First-principles data

| Crystal | Space group | Case | Theory | Remark | Result |
|---|---|---|---|---|---|
| gas-phase ion-pair dissociation e⁻ + SiCl₂(NH₂) → SiCl(NH₂)⁺ + Cl⁻ + e⁻ | - | - | ωB97M-V//ωB97X-D3(BJ) | not checked against measurements | thermodynamic threshold energy at 0 K 8.01 eV |
| Cl on O's site in amorphous In-Ga-Zn oxide (In:Ga:Zn = 2:1:2) | - | at an O site originally bonded to Ga at 1.82 Å, In at 2.17 Å, In at 2.27 Å, In at 2.31 Å | HSE06 (relaxed in HSE06) | a learned potential made the glass; not checked against measurements; one site in one model | (−1/+1) transition level below the conduction band -1.01 eV |
| polar Pca2₁ ZrO₂ containing Mg on 3.12% of cation sites together with compensating O-site vacancies on 1.56% of O sites | - | (111) epitaxial film, biaxial strain of -1%, alloy modelled by one Zr₃₁MgO₆₃ SQS, spatially uniform switching via a tetragonal structure | r²SCAN+rVV10 | not checked against measurements | ferroelectric switching barrier 31.2 meV per formula unit; relative energy of the reversed state (initial state = 0, dopants not redistributed) 9.1 meV per formula unit; half the switched polarization along c 51.0 μC/cm2; spontaneous polarisation normal to the film surface, P_s,⊥ 30.1 μC/cm2 |
| hydrogen-terminated silicon (110) with one Si-H bond per top-layer atom | - | etch step (*Si)SiF3 + HF(g) → *SiH + SiF4(g) (HF breaking the last Si-Si back bond; once the site has reacted with 2 HF), lateral cell size: 1.25 nm² | r²SCAN+rVV10 | its k-points omit Γ, so the gap may be too wide; may include the relief of strain in an etched pit | highest occupied energy level of the slab relative to vacuum after the reaction step and removal of any gaseous product -5.35 eV; vacuum-aligned lowest unoccupied level of the product slab, free of gaseous products -3.23 eV |
| tetragonal (P42/nmc) ZrO₂ doped with Sn on 6.25% of the cation sites, plus uncompensated vacancies on 1.56% of the O sites | - | σ = 0, single SQS configuration, Zr₃₀Sn₂O₆₃ | r²SCAN+rVV10 | this method missed its lab check | E − E_Pca2_1 13.6 meV per formula unit |
| aluminium nitride | P6₃mc | ordered alloy with Sc on 1 of 4 Al sites, wurtzite phase, neutral P3m1 Al₃ScN₄ cell with complete (0001) layers of Sc, sheared on the (101̄0) plane in the [1̄21̄0] direction, remaining stresses relaxed to zero | r2SCAN meta-GGA | - | volume strain ε_V under 21% applied shear strain -2.1 %; volume strain ε_V under 22.8% applied shear strain -2.6 %; volume strain ε_V under 24.5% applied shear strain -3.2 % |
| Sr-doped, O-deficient tetragonal HfO₂ (P42/nmc) with Sr on 3.12% of cation sites and compensating vacancies on 1.56% of O sites | - | coherent with the (001) plane of the polar phase at -2% biaxial strain, in its own most stable orientation, one SQS supercell (Hf₃₁SrO₆₃) | DFT-LDA | the same calculation in r2SCAN+rVV10 missed its lab check; the tetragonal cell is distorted, and is tetragonal only on average; linear only in small fields | direction-averaged clamped-strain static permittivity 32.3; zero-frequency out-of-plane permittivity, strain-clamped, with in-plane fourfold axis 41.7; lowest principal static dielectric constant at constant strain 20.7; intermediate principal component of the static permittivity tensor (clamped) 32.9; largest principal static ε_r at constant strain 43.1 |
| fluorinated (1̄11) facet of m-ZrO₂ carrying 18.0 F per square nanometre | - | reaction Zr(acac)* + 3 F* → Zr vacancy + ZrF3(acac)(g) at a top Zr atom (originally bonded to already come out onto the surface, 6.4 Å from its site, and has 6 F), for a reconstructed variant of the surface, lateral cell area 1.33 nm² | ωB97M-V//r²SCAN+rVV10 | not checked against measurements; includes a rearrangement of the surface; the surface has many rebuilt forms, and lower ones may exist; the surface is metastable, as it has a lower form | desorption energy (E_des) of the etch product 3.26 eV |
| GaN (space group P63mc) doped with 2.7×10²¹ cm⁻³ Be (6.25% of the Ga sublattice) | - | neutral dopants arranged periodically, fixed undoped r2SCAN cell, without spin-orbit interaction | HSE06 on r²SCAN geometries | this method missed its lab check | calculated energy gap change of the dopant-free host with an equal number of holes in a homogeneous neutralizing background -0.048 eV; upward shift of the absorption onset energy (pristine host, same hole density, uniform neutralising background) 0.483 eV; optical effective mass for the same hole doping modelled by a uniform neutralising background instead of dopants 1.26 m_e; bare plasma energy of the undoped host with the same number of holes in jellium 1.74 eV |
| non-polar orthorhombic (Pbcn) HfO2 with Al on 6.25% of the cation sites and compensating vacancies on 1.56% of the O sites, with the dopants filling adjacent cation planes in turn, normal to the polar phase's c axis | - | stress-free, Hf30Al2O63 cell | DFT (PBEsol) | not checked against measurements | E − E_Pca2_1 53.0 meV per formula unit |
| amorphous In-Ga-Zn oxide (In:Ga:Zn = 5:1:6) | - | O atom (bonded to 4 Zn; 3.14 Å from the defect) at interstitial H (charge +1; as a hydroxyl; nearest metals Zn at 2.4 Å, Zn at 2.4 Å, In at 2.5 Å, Zn at 2.8 Å and In at 2.9 Å) | r2SCAN meta-GGA | not checked against measurements; a learned potential made the glass; without the cell's charged background, about 0.2 eV higher per unit of positive charge; with the core hole its sign may differ | O 1s BE shift (initial state only) vs. mean O BE of the defect-free film 0.16 eV; O 1s binding energy shift in the initial-state approximation, relative to the same atom without the defect 0.07 eV |
| amorphous indium-gallium oxide (1:1 In:Ga) | - | O atom (bonded to 1 In and 2 Ga at 1.87 to 2.14 Å), sample 3, generated by quenching, no defect introduced | LAK on r²SCAN geometries | such values missed their lab check; a learned potential made the glass | oxygen-17 quadrupolar coupling C_Q 5.97 MHz |